Relaxed structures from a DFT study of Ni on Fe's site at the 1/2⟨111⟩ screw dislocation in Fe (Im-3m)

They can include metastable forms and reference structures, such as a clean host or a free molecule. Learned potentials proposed many of the starting structures, and made any amorphous part.

The defect in the dipole's cell (Fe404Ni, net moment 923.8 μB), relaxed in RPBE with the first 222 atoms held:
405
Lattice="17.6012 -18.291 1.1845 17.6012 18.291 -1.1845 0 0 7.4357" pbc="T T T"
Fe 18.175 15.226 -0.95
Fe 24.058 9.144 -0.445
Fe 20.51 7.128 -0.298
Fe 20.509 11.158 -0.287
Fe 20.508 3.084 -0.184
Fe 16.999 5.085 -0.235
Fe 16.999 13.2 -0.214
Fe 17.034 1.014 -0.053
Fe 30.013 3.109 -0.129
Fe 20.507 15.203 -0.15
Fe 17.035 17.276 -0.006
Fe 13.578 -1.058 0.101
Fe 26.432 1.082 0.217
Fe 26.433 5.116 0.225
Fe 4.082 -1.06 0.307
Fe 10.033 -3.1 0.448
Fe 32.308 -0.995 0.351
Fe 22.871 7.132 0.449
Fe 10.02 -7.131 0.517
Fe 19.336 9.142 0.537
Fe 22.871 11.155 0.459
Fe 28.854 1.088 0.607
Fe 22.853 3.106 0.568
Fe 19.336 5.101 0.588
Fe 19.335 13.184 0.61
Fe 15.845 3.043 0.66
Fe 15.845 15.245 0.694
Fe 6.449 -5.12 0.797
Fe 19.359 1.037 0.76
Fe 15.905 -1.037 0.896
Fe 28.815 5.121 0.858
Fe 15.929 -13.184 1.045
Fe 6.41 -1.088 1.049
Fe 15.928 -5.101 1.067
Fe 12.411 -3.106 1.088
Fe 25.244 7.131 1.139
Fe 12.393 -11.155 1.196
Fe 12.393 -7.132 1.207
Fe 25.231 3.1 1.208
Fe 31.182 1.061 1.349
Fe 21.691 9.143 1.312
Fe 8.831 -9.145 1.42
Fe 8.831 -5.116 1.43
Fe 8.832 -1.082 1.44
Fe 21.683 5.117 1.364
Fe 18.164 7.119 1.379
Fe 18.164 11.166 1.39
Fe 21.682 13.169 1.386
Fe 18.175 3.062 1.495
Fe 18.175 15.226 1.529
Fe 14.706 0.994 1.598
Fe 21.685 1.059 1.555
Fe 18.23 -17.275 1.661
Fe 18.229 -1.014 1.708
Fe 27.635 3.101 1.712
Fe 14.757 -15.203 1.806
Fe 5.251 -3.109 1.784
Fe 14.756 -3.084 1.84
Fe 11.251 -1.086 1.834
Fe 27.621 7.132 1.801
Fe 14.755 -11.157 1.942
Fe 14.754 -7.127 1.953
Fe 1.757 -1.038 1.991
Fe 24.058 9.144 2.033
Fe 11.206 -9.144 2.1
Fe 11.213 -5.118 2.063
Fe 33.507 1.039 2.143
Fe 24.051 5.118 2.071
Fe 16.999 5.085 2.244
Fe 20.51 7.128 2.181
Fe 20.509 11.158 2.192
Fe 7.643 -7.132 2.333
Fe 24.014 1.086 2.3
Fe 20.508 3.084 2.294
Fe 30.013 3.109 2.349
Fe 16.999 13.2 2.265
Fe 20.507 15.203 2.328
Fe 7.629 -3.101 2.423
Fe 17.034 1.014 2.425
Fe 17.035 17.276 2.473
Fe 17.089 -15.225 2.606
Fe 17.088 -3.061 2.639
Fe 13.578 -1.058 2.58
Fe 13.582 -13.169 2.748
Fe 26.433 1.082 2.696
Fe 26.433 5.116 2.704
Fe 13.573 -9.143 2.822
Fe 13.581 -5.117 2.77
Fe 4.082 -1.06 2.785
Fe 32.308 -0.995 2.83
Fe 10.033 -3.1 2.927
Fe 22.871 7.132 2.927
Fe 22.871 11.155 2.938
Fe 10.02 -7.131 2.995
Fe 22.853 3.106 3.046
Fe 19.336 9.142 3.016
Fe 28.854 1.088 3.085
Fe 15.845 3.043 3.138
Fe 19.336 5.101 3.067
Fe 19.335 13.184 3.089
Fe 19.359 1.037 3.239
Fe 15.845 15.245 3.172
Fe 6.449 -5.12 3.276
Fe 28.815 5.121 3.337
Fe 15.905 -1.037 3.375
Fe 15.929 -13.184 3.524
Fe 15.928 -5.101 3.546
Fe 6.41 -1.088 3.527
Fe 12.411 -3.106 3.567
Fe 25.244 7.131 3.617
Fe 12.393 -11.155 3.675
Fe 12.393 -7.132 3.685
Fe 25.231 3.1 3.686
Fe 31.182 1.061 3.827
Fe 21.683 5.117 3.843
Fe 21.691 9.143 3.791
Fe 8.831 -9.145 3.899
Fe 8.831 -5.116 3.909
Fe 8.831 -1.082 3.919
Fe 18.164 7.119 3.858
Fe 18.164 11.166 3.868
Fe 21.682 13.169 3.865
Fe 21.686 1.059 4.034
Fe 18.175 3.062 3.973
Fe 18.175 15.226 4.007
Fe 18.23 -17.275 4.14
Fe 14.706 0.994 4.076
Fe 18.229 -1.014 4.188
Fe 27.635 3.101 4.191
Fe 14.757 -15.203 4.284
Fe 5.251 -3.109 4.263
Fe 14.755 -3.084 4.319
Fe 11.251 -1.086 4.313
Fe 27.621 7.132 4.279
Fe 14.755 -11.157 4.421
Fe 14.754 -7.127 4.431
Fe 11.213 -5.118 4.542
Fe 1.757 -1.038 4.47
Fe 24.051 5.118 4.549
Fe 24.058 9.144 4.512
Fe 11.206 -9.144 4.579
Fe 33.507 1.039 4.621
Fe 16.999 5.085 4.722
Fe 20.51 7.128 4.66
Fe 20.509 11.158 4.67
Fe 16.999 13.2 4.744
Fe 7.643 -7.132 4.812
Fe 24.013 1.085 4.779
Fe 20.508 3.084 4.773
Fe 30.013 3.11 4.828
Fe 20.507 15.203 4.807
Fe 7.629 -3.101 4.901
Fe 17.034 1.014 4.904
Fe 17.035 17.276 4.952
Fe 17.089 -15.225 5.084
Fe 17.088 -3.061 5.119
Fe 13.578 -1.058 5.058
Fe 13.582 -13.169 5.227
Fe 13.581 -5.117 5.249
Fe 26.432 1.082 5.174
Fe 26.433 5.116 5.183
Fe 13.573 -9.143 5.3
Fe 4.082 -1.06 5.263
Fe 32.308 -0.995 5.308
Fe 10.033 -3.1 5.405
Fe 22.871 7.132 5.406
Fe 22.871 11.155 5.416
Fe 10.02 -7.131 5.474
Fe 22.853 3.106 5.525
Fe 19.336 5.101 5.546
Fe 19.336 9.142 5.494
Fe 28.854 1.088 5.564
Fe 15.845 3.043 5.617
Fe 19.335 13.184 5.568
Fe 19.359 1.037 5.717
Fe 15.845 15.244 5.651
Fe 6.449 -5.12 5.755
Fe 28.815 5.121 5.815
Fe 15.905 -1.037 5.853
Fe 15.929 -13.184 6.002
Fe 15.928 -5.101 6.024
Fe 12.411 -3.106 6.045
Fe 6.41 -1.088 6.005
Fe 25.244 7.131 6.096
Fe 12.393 -11.155 6.153
Fe 12.393 -7.132 6.164
Fe 25.231 3.1 6.165
Fe 31.182 1.061 6.306
Fe 21.683 5.117 6.322
Fe 18.164 7.119 6.337
Fe 21.691 9.143 6.27
Fe 18.164 11.166 6.347
Fe 21.682 13.169 6.343
Fe 8.831 -9.145 6.377
Fe 8.831 -5.116 6.387
Fe 8.831 -1.082 6.398
Fe 21.685 1.059 6.513
Fe 18.175 3.062 6.452
Fe 18.23 -17.275 6.618
Fe 14.706 0.994 6.555
Fe 5.251 -3.109 6.742
Fe 18.229 -1.014 6.666
Fe 27.635 3.101 6.669
Fe 14.757 -15.203 6.763
Fe 14.755 -3.084 6.796
Fe 11.251 -1.086 6.792
Fe 27.621 7.132 6.758
Fe 14.755 -11.157 6.899
Fe 14.754 -7.127 6.91
Fe 1.757 -1.038 6.949
Fe 11.213 -5.118 7.021
Fe 24.051 5.118 7.028
Fe 11.206 -9.144 7.057
Fe 33.507 1.039 7.1
Fe 7.643 -7.132 7.291
Fe 24.013 1.086 7.258
Fe 7.629 -3.101 7.38
Fe 17.089 -15.225 7.562
Fe 17.088 -3.061 7.596
Fe 13.582 -13.169 7.704
Fe 13.581 -5.117 7.726
Fe 13.573 -9.143 7.778
Fe 10.011 9.145 -0.53
Fe 13.505 7.111 -0.363
Fe 13.505 11.175 -0.355
Fe 16.997 9.142 -0.289
Fe 5.32 5.074 0.001
Fe 8.832 3.092 0.225
Fe 8.834 7.125 0.23
Fe 24.088 -3.041 0.356
Fe 12.346 9.143 0.407
Fe 24.088 -7.108 0.479
Fe 12.339 5.08 0.456
Fe 15.831 7.112 0.53
Fe 15.831 11.173 0.54
Fe 7.635 0.997 0.644
Fe 27.608 -5.105 0.68
Fe 4.146 3.033 0.658
Fe 12.373 0.981 0.753
Fe 22.892 -0.979 0.903
Fe 19.418 -3.041 0.996
Fe 31.117 -3.037 0.998
Fe 27.631 -0.998 1.011
Fe 7.658 5.105 0.973
Fe 19.433 -11.173 1.115
Fe 15.927 -9.142 1.117
Fe 19.434 -7.11 1.125
Fe 22.922 -5.069 1.202
Fe 11.171 7.122 1.18
Fe 11.171 11.166 1.187
Fe 22.928 -9.143 1.251
Fe 2.955 0.994 1.305
Fe 11.177 3.046 1.299
Fe 14.668 9.142 1.317
Fe 26.434 -7.124 1.422
Fe 26.433 -3.091 1.428
Fe 14.669 5.075 1.376
Fe 14.669 13.21 1.396
Fe 6.486 3.047 1.625
Fe 29.941 -5.084 1.657
Fe 18.264 -13.2 1.868
Fe 18.267 -9.141 1.944
Fe 18.264 -5.084 1.89
Fe 21.749 -3.029 1.873
Fe 25.239 -0.995 1.866
Fe 10.003 9.145 1.949
Fe 21.764 -11.174 2.011
Fe 21.764 -7.111 2.019
Fe 29.976 -0.981 1.984
Fe 10.008 5.101 1.96
Fe 5.289 0.98 2.15
Fe 13.503 7.111 2.115
Fe 13.503 11.174 2.124
Fe 25.263 -9.144 2.192
Fe 25.26 -5.103 2.171
Fe 16.997 9.142 2.189
Fe 10.027 0.995 2.267
Fe 13.514 3.033 2.261
Fe 28.779 -3.049 2.508
Fe 20.557 -0.992 2.537
Fe 5.323 5.081 2.478
Fe 20.594 -13.212 2.739
Fe 17.099 -11.165 2.743
Fe 8.832 3.091 2.703
Fe 8.833 7.127 2.708
Fe 20.597 -9.142 2.817
Fe 17.099 -7.118 2.753
Fe 20.594 -5.072 2.76
Fe 24.089 -3.043 2.835
Fe 24.094 -11.168 2.949
Fe 12.34 5.078 2.934
Fe 12.34 9.143 2.884
Fe 24.094 -7.119 2.957
Fe 15.831 7.112 3.009
Fe 15.831 11.173 3.019
Fe 7.635 0.997 3.122
Fe 4.148 3.035 3.136
Fe 27.61 -5.103 3.158
Fe 12.373 0.98 3.231
Fe 19.418 -15.245 3.44
Fe 22.892 -0.979 3.381
Fe 19.418 -3.041 3.474
Fe 31.117 -3.036 3.477
Fe 27.631 -0.998 3.49
Fe 7.658 5.105 3.453
Fe 19.432 -11.173 3.593
Fe 15.927 -9.142 3.596
Fe 19.432 -7.11 3.603
Fe 22.928 -9.143 3.729
Fe 22.925 -5.075 3.68
Fe 11.171 7.122 3.661
Fe 11.171 11.166 3.668
Fe 2.955 0.994 3.783
Fe 11.178 3.043 3.777
Fe 14.666 9.142 3.795
Fe 26.434 -7.126 3.899
Fe 26.433 -3.091 3.906
Fe 14.669 5.075 3.854
Fe 14.67 13.21 3.874
Fe 29.942 -5.083 4.135
Fe 6.487 3.048 4.103
Fe 18.264 -13.2 4.347
Fe 25.239 -0.995 4.344
Fe 18.266 -9.141 4.422
Fe 18.264 -5.084 4.369
Fe 21.75 -3.031 4.352
Fe 10.011 5.094 4.437
Fe 10.003 9.145 4.427
Fe 21.764 -11.173 4.492
Fe 21.764 -7.111 4.5
Fe 29.977 -0.98 4.462
Fe 5.289 0.98 4.628
Fe 13.502 7.111 4.594
Fe 13.503 11.174 4.602
Fe 25.265 -9.144 4.665
Fe 25.259 -5.102 4.651
Fe 10.027 0.994 4.746
Fe 13.515 3.033 4.74
Fe 16.996 9.142 4.668
Fe 28.781 -3.046 4.986
Fe 20.558 -0.992 5.016
Fe 5.325 5.083 4.956
Fe 20.594 -13.211 5.217
Fe 17.099 -11.165 5.222
Fe 17.099 -7.118 5.232
Fe 20.595 -5.074 5.237
Fe 8.833 3.088 5.182
Fe 8.838 7.115 5.185
Fe 20.591 -9.142 5.294
Fe 24.089 -3.044 5.313
Fe 24.093 -11.17 5.426
Fe 24.093 -7.117 5.433
Fe 12.34 5.078 5.413
Fe 12.335 9.143 5.361
Fe 15.831 7.112 5.487
Fe 15.831 11.173 5.497
Fe 27.613 -5.096 5.635
Fe 7.635 0.997 5.601
Fe 4.147 3.034 5.614
Fe 12.373 0.98 5.71
Fe 19.418 -15.245 5.919
Fe 22.892 -0.979 5.86
Fe 7.658 5.1 5.931
Fe 19.418 -3.041 5.953
Fe 31.117 -3.036 5.955
Fe 27.631 -0.997 5.968
Fe 19.431 -11.173 6.072
Fe 15.927 -9.142 6.074
Fe 19.431 -7.11 6.082
Fe 11.174 7.12 6.139
Fe 11.174 11.168 6.146
Fe 22.921 -9.143 6.208
Fe 22.927 -5.078 6.158
Fe 2.955 0.994 6.262
Fe 11.177 3.044 6.256
Fe 14.669 5.075 6.333
Fe 14.667 9.142 6.274
Fe 26.439 -7.115 6.377
Fe 26.434 -3.088 6.385
Fe 14.669 13.21 6.353
Fe 29.942 -5.082 6.614
Fe 6.486 3.045 6.582
Fe 18.264 -13.2 6.825
Fe 18.264 -5.084 6.847
Fe 21.749 -3.03 6.83
Fe 25.239 -0.994 6.823
Fe 18.266 -9.141 6.901
Fe 29.976 -0.98 6.941
Fe 10.007 5.104 6.917
Fe 21.761 -11.176 6.969
Fe 21.761 -7.108 6.977
Ni 25.264 -9.144 7.147
Fe 25.259 -5.097 7.129
Fe 5.288 0.98 7.107
Fe 10.026 0.995 7.224
Fe 13.514 3.033 7.219
Fe 28.78 -3.048 7.466
Fe 20.557 -0.992 7.494
Fe 20.593 -13.213 7.696
Fe 17.099 -11.165 7.7
Fe 17.099 -7.118 7.711
Fe 20.593 -5.072 7.716
Fe 20.602 -9.142 7.775
Fe 24.089 -11.179 7.907
Fe 19.418 -15.245 8.397

The defect in the dipole's cell (Fe404Ni, net moment 923.9 μB), relaxed in RPBE with the first 222 atoms held:
405
Lattice="17.6012 -18.291 1.1845 17.6012 18.291 -1.1845 0 0 7.4357" pbc="T T T"
Fe 18.175 15.226 -0.95
Fe 13.5 7.113 -0.365
Fe 24.058 9.144 -0.445
Fe 13.5 11.173 -0.357
Fe 20.51 7.128 -0.298
Fe 16.994 9.142 -0.29
Fe 20.509 11.158 -0.287
Fe 20.508 3.084 -0.184
Fe 16.999 5.085 -0.235
Fe 16.999 13.2 -0.214
Fe 17.034 1.014 -0.053
Fe 20.507 15.203 -0.15
Fe 17.035 17.276 -0.006
Fe 26.432 1.082 0.217
Fe 8.832 3.096 0.226
Fe 26.433 5.116 0.225
Fe 4.082 -1.06 0.307
Fe 10.033 -3.1 0.448
Fe 32.308 -0.995 0.351
Fe 22.871 7.132 0.449
Fe 12.335 9.144 0.402
Fe 12.337 5.082 0.456
Fe 15.829 7.112 0.529
Fe 19.336 9.142 0.537
Fe 15.829 11.173 0.539
Fe 22.871 11.155 0.459
Fe 7.635 1 0.646
Fe 28.854 1.088 0.607
Fe 22.853 3.106 0.568
Fe 19.336 5.101 0.588
Fe 19.335 13.184 0.61
Fe 27.606 -5.108 0.683
Fe 15.845 3.043 0.66
Fe 15.845 15.245 0.694
Fe 6.449 -5.12 0.797
Fe 12.371 0.982 0.752
Fe 19.359 1.037 0.76
Fe 31.115 -3.038 0.999
Fe 6.41 -1.088 1.049
Fe 27.629 -0.999 1.012
Fe 25.244 7.131 1.139
Fe 25.231 3.1 1.208
Fe 11.17 7.123 1.181
Fe 11.17 11.165 1.188
Fe 11.175 3.049 1.299
Fe 14.663 9.142 1.315
Fe 21.691 9.143 1.312
Fe 8.831 -5.116 1.43
Fe 26.432 -3.096 1.431
Fe 8.832 -1.082 1.44
Fe 14.667 5.076 1.375
Fe 21.683 5.117 1.364
Fe 18.164 7.119 1.379
Fe 18.164 11.166 1.39
Fe 14.668 13.21 1.395
Fe 21.682 13.169 1.386
Fe 18.175 3.062 1.495
Fe 18.175 15.226 1.529
Fe 14.706 0.994 1.598
Fe 21.685 1.059 1.555
Fe 29.938 -5.086 1.658
Fe 27.635 3.101 1.712
Fe 5.251 -3.109 1.784
Fe 11.251 -1.086 1.834
Fe 25.239 -0.997 1.869
Fe 1.757 -1.038 1.991
Fe 29.975 -0.982 1.985
Fe 10.005 5.107 1.962
Fe 24.058 9.144 2.033
Fe 24.051 5.118 2.071
Fe 13.5 7.113 2.113
Fe 13.5 11.173 2.122
Fe 16.999 5.085 2.244
Fe 20.51 7.128 2.181
Fe 16.994 9.142 2.188
Fe 20.509 11.158 2.192
Fe 7.643 -7.132 2.333
Fe 10.025 0.998 2.265
Fe 24.014 1.086 2.3
Fe 13.513 3.035 2.261
Fe 20.508 3.084 2.294
Fe 16.999 13.2 2.265
Fe 20.507 15.203 2.328
Fe 7.629 -3.101 2.423
Fe 17.034 1.014 2.425
Fe 28.777 -3.052 2.51
Fe 17.035 17.276 2.473
Fe 26.433 1.082 2.696
Fe 8.832 3.096 2.705
Fe 26.433 5.116 2.704
Fe 4.082 -1.06 2.785
Fe 32.308 -0.995 2.83
Fe 10.033 -3.1 2.927
Fe 12.337 5.082 2.934
Fe 22.871 7.132 2.927
Fe 12.335 9.143 2.881
Fe 22.871 11.155 2.938
Fe 22.853 3.106 3.046
Fe 15.829 7.112 3.008
Fe 19.336 9.142 3.016
Fe 15.829 11.173 3.018
Fe 7.635 1 3.124
Fe 28.854 1.088 3.085
Fe 15.845 3.043 3.138
Fe 19.336 5.101 3.067
Fe 19.335 13.184 3.089
Fe 27.606 -5.108 3.161
Fe 12.371 0.982 3.231
Fe 19.359 1.037 3.239
Fe 15.845 15.245 3.172
Fe 6.449 -5.12 3.276
Fe 31.115 -3.038 3.477
Fe 6.41 -1.088 3.527
Fe 27.629 -1 3.49
Fe 25.244 7.131 3.617
Fe 25.231 3.1 3.686
Fe 11.17 7.123 3.659
Fe 11.17 11.165 3.667
Fe 11.175 3.049 3.777
Fe 21.683 5.117 3.843
Fe 14.663 9.142 3.793
Fe 21.691 9.143 3.791
Fe 8.831 -5.116 3.909
Fe 26.432 -3.096 3.909
Fe 8.831 -1.082 3.919
Fe 14.667 5.076 3.853
Fe 18.164 7.119 3.858
Fe 18.164 11.166 3.868
Fe 14.668 13.21 3.874
Fe 21.682 13.169 3.865
Fe 21.686 1.059 4.034
Fe 18.175 3.062 3.973
Fe 18.175 15.226 4.007
Fe 29.938 -5.086 4.137
Fe 14.706 0.994 4.076
Fe 27.635 3.101 4.191
Fe 5.251 -3.109 4.263
Fe 11.251 -1.086 4.313
Fe 25.239 -0.998 4.348
Fe 10.005 5.107 4.44
Fe 1.757 -1.038 4.47
Fe 29.975 -0.982 4.463
Fe 24.051 5.118 4.549
Fe 24.058 9.144 4.512
Fe 13.5 7.113 4.592
Fe 13.5 11.173 4.6
Fe 10.025 0.998 4.744
Fe 13.513 3.035 4.74
Fe 16.999 5.085 4.722
Fe 20.51 7.128 4.66
Fe 16.994 9.142 4.667
Fe 20.509 11.158 4.67
Fe 16.999 13.2 4.744
Fe 7.643 -7.132 4.812
Fe 24.013 1.085 4.779
Fe 20.508 3.084 4.773
Fe 20.507 15.203 4.807
Fe 7.629 -3.101 4.901
Fe 17.034 1.014 4.904
Fe 28.777 -3.052 4.988
Fe 17.035 17.276 4.952
Fe 26.432 1.082 5.174
Fe 8.832 3.096 5.183
Fe 26.433 5.116 5.183
Fe 4.082 -1.06 5.263
Fe 32.308 -0.995 5.308
Fe 10.033 -3.1 5.405
Fe 12.337 5.082 5.413
Fe 22.871 7.132 5.406
Fe 12.335 9.144 5.36
Fe 22.871 11.155 5.416
Fe 22.853 3.106 5.525
Fe 19.336 5.101 5.546
Fe 15.829 7.112 5.486
Fe 19.336 9.142 5.494
Fe 15.829 11.173 5.496
Fe 27.606 -5.108 5.639
Fe 7.635 1 5.603
Fe 28.854 1.088 5.564
Fe 15.845 3.043 5.617
Fe 19.335 13.184 5.568
Fe 12.371 0.982 5.71
Fe 19.359 1.037 5.717
Fe 15.845 15.244 5.651
Fe 6.449 -5.12 5.755
Fe 31.115 -3.038 5.956
Fe 6.41 -1.088 6.005
Fe 27.629 -1 5.968
Fe 11.17 7.123 6.138
Fe 25.244 7.131 6.096
Fe 11.17 11.165 6.146
Fe 25.231 3.1 6.165
Fe 11.175 3.049 6.256
Fe 14.667 5.076 6.332
Fe 21.683 5.117 6.322
Fe 18.164 7.119 6.337
Fe 14.663 9.142 6.272
Fe 21.691 9.143 6.27
Fe 18.164 11.166 6.347
Fe 21.682 13.169 6.343
Fe 8.831 -5.116 6.387
Fe 26.432 -3.095 6.388
Fe 8.831 -1.082 6.398
Fe 14.668 13.21 6.353
Fe 21.685 1.059 6.513
Fe 18.175 3.062 6.452
Fe 29.938 -5.086 6.615
Fe 14.706 0.994 6.555
Fe 5.251 -3.109 6.742
Fe 27.635 3.101 6.669
Fe 11.251 -1.086 6.792
Fe 25.239 -0.997 6.826
Fe 1.757 -1.038 6.949
Fe 29.975 -0.982 6.942
Fe 10.005 5.107 6.919
Fe 24.051 5.118 7.028
Fe 10.025 0.998 7.223
Fe 13.513 3.035 7.219
Fe 7.643 -7.132 7.291
Fe 24.013 1.086 7.258
Fe 7.629 -3.101 7.38
Fe 28.777 -3.052 7.467
Fe 10.003 9.145 -0.531
Fe 30.012 3.108 -0.128
Fe 5.33 5.082 -0.002
Fe 13.578 -1.057 0.102
Fe 8.834 7.13 0.234
Fe 24.091 -3.046 0.357
Fe 10.018 -7.13 0.517
Fe 24.098 -7.121 0.478
Fe 4.152 3.034 0.655
Fe 15.904 -1.035 0.896
Fe 22.894 -0.98 0.903
Fe 28.814 5.12 0.859
Fe 15.928 -13.187 1.047
Fe 19.421 -3.037 0.994
Fe 7.66 5.108 0.975
Fe 19.443 -11.186 1.115
Fe 15.917 -9.142 1.116
Fe 19.444 -7.098 1.125
Fe 15.927 -5.099 1.069
Fe 12.41 -3.105 1.089
Fe 12.388 -11.157 1.196
Fe 12.388 -7.131 1.207
Fe 22.932 -5.078 1.2
Fe 22.932 -9.143 1.257
Fe 2.957 0.993 1.304
Fe 31.182 1.059 1.35
Fe 8.83 -9.145 1.42
Fe 26.435 -7.129 1.426
Fe 6.489 3.051 1.625
Fe 18.23 -17.278 1.66
Fe 18.229 -1.012 1.708
Fe 14.755 -15.207 1.806
Fe 14.754 -3.081 1.841
Fe 27.62 7.132 1.801
Fe 18.265 -13.207 1.869
Fe 14.75 -11.161 1.943
Ni 18.273 -9.144 1.947
Fe 18.266 -5.079 1.891
Fe 21.754 -3.03 1.872
Fe 10.003 9.145 1.947
Fe 21.771 -11.176 2.015
Fe 14.75 -7.125 1.954
Fe 21.77 -7.109 2.023
Fe 11.202 -9.144 2.101
Fe 11.212 -5.117 2.064
Fe 5.29 0.981 2.149
Fe 33.507 1.036 2.143
Fe 25.268 -9.144 2.192
Fe 25.261 -5.106 2.174
Fe 30.012 3.108 2.351
Fe 20.559 -0.992 2.536
Fe 5.329 5.084 2.477
Fe 17.088 -15.231 2.606
Fe 17.087 -3.056 2.64
Fe 13.578 -1.057 2.581
Fe 13.578 -13.173 2.749
Fe 20.598 -13.212 2.738
Fe 17.095 -11.178 2.748
Fe 8.834 7.13 2.713
Fe 13.572 -9.143 2.821
Fe 20.616 -9.142 2.825
Fe 17.095 -7.107 2.759
Fe 13.577 -5.114 2.771
Fe 20.598 -5.074 2.758
Fe 24.091 -3.047 2.835
Fe 24.1 -11.166 2.949
Fe 10.018 -7.13 2.996
Fe 24.1 -7.121 2.957
Fe 4.151 3.035 3.134
Fe 28.814 5.12 3.337
Fe 19.42 -15.248 3.439
Fe 15.904 -1.035 3.375
Fe 22.894 -0.98 3.381
Fe 15.923 -13.196 3.528
Fe 15.923 -5.091 3.55
Fe 19.42 -3.039 3.473
Fe 7.66 5.108 3.454
Fe 19.438 -11.176 3.594
Fe 15.925 -9.142 3.596
Fe 19.438 -7.107 3.603
Fe 12.409 -3.105 3.568
Fe 12.391 -11.156 3.675
Fe 22.942 -9.143 3.739
Fe 12.391 -7.131 3.685
Fe 22.93 -5.08 3.679
Fe 2.957 0.993 3.782
Fe 31.181 1.059 3.828
Fe 8.83 -9.145 3.899
Fe 26.435 -7.129 3.904
Fe 18.23 -17.277 4.139
Fe 6.488 3.051 4.103
Fe 18.23 -1.012 4.187
Fe 14.754 -15.208 4.286
Fe 18.265 -13.203 4.347
Fe 14.753 -3.08 4.32
Fe 21.753 -3.032 4.35
Fe 27.62 7.132 4.279
Fe 14.754 -11.159 4.421
Fe 18.271 -9.143 4.428
Fe 14.753 -7.127 4.431
Fe 18.266 -5.083 4.368
Fe 10.003 9.145 4.426
Fe 21.766 -11.174 4.492
Fe 21.767 -7.111 4.5
Fe 11.212 -5.117 4.543
Fe 11.203 -9.144 4.579
Fe 5.291 0.981 4.627
Fe 33.507 1.036 4.622
Fe 25.269 -9.144 4.672
Fe 25.261 -5.105 4.653
Fe 30.013 3.108 4.829
Fe 20.559 -0.992 5.015
Fe 5.33 5.083 4.955
Fe 17.088 -15.23 5.085
Fe 17.088 -3.057 5.119
Fe 13.578 -1.057 5.059
Fe 13.579 -13.172 5.228
Fe 20.6 -13.215 5.215
Fe 17.1 -11.168 5.227
Fe 17.1 -7.116 5.237
Fe 20.601 -5.071 5.236
Fe 8.834 7.13 5.191
Fe 13.568 -9.143 5.299
Fe 20.605 -9.142 5.303
Fe 13.578 -5.115 5.25
Fe 24.091 -3.047 5.314
Fe 24.099 -11.166 5.428
Fe 24.099 -7.121 5.436
Fe 10.018 -7.131 5.474
Fe 4.152 3.033 5.612
Fe 28.814 5.12 5.816
Fe 19.42 -15.249 5.917
Fe 15.904 -1.035 5.854
Fe 22.894 -0.98 5.86
Fe 7.66 5.108 5.932
Fe 15.927 -13.189 6.005
Fe 15.926 -5.096 6.027
Fe 12.41 -3.105 6.046
Fe 19.42 -3.039 5.951
Fe 19.437 -11.175 6.071
Fe 15.927 -9.142 6.074
Fe 19.438 -7.109 6.082
Fe 12.39 -11.156 6.153
Fe 22.936 -9.143 6.215
Fe 12.389 -7.131 6.163
Fe 22.931 -5.078 6.157
Fe 2.957 0.993 6.26
Fe 31.182 1.059 6.307
Fe 8.83 -9.145 6.377
Fe 26.435 -7.129 6.383
Fe 18.23 -17.278 6.617
Fe 6.488 3.051 6.582
Fe 18.229 -1.012 6.665
Fe 14.756 -15.206 6.764
Fe 18.266 -13.203 6.827
Fe 18.266 -5.083 6.849
Fe 14.754 -3.082 6.798
Fe 21.754 -3.03 6.828
Fe 27.62 7.132 6.758
Fe 14.754 -11.158 6.901
Fe 18.271 -9.142 6.901
Fe 14.754 -7.127 6.912
Fe 21.766 -11.174 6.972
Fe 21.767 -7.111 6.981
Fe 11.212 -5.117 7.021
Fe 11.201 -9.144 7.057
Fe 25.267 -9.144 7.15
Fe 25.261 -5.106 7.131
Fe 5.291 0.98 7.106
Fe 33.507 1.037 7.1
Fe 20.559 -0.992 7.493
Fe 17.089 -15.229 7.563
Fe 17.088 -3.059 7.597
Fe 13.58 -13.171 7.706
Fe 20.603 -13.221 7.692
Fe 17.099 -11.17 7.703
Fe 17.1 -7.116 7.714
Fe 13.579 -5.116 7.728
Fe 20.604 -5.065 7.712
Fe 13.561 -9.143 7.776
Fe 20.606 -9.142 7.781
Fe 24.098 -11.166 7.906
Fe 19.42 -15.25 8.396
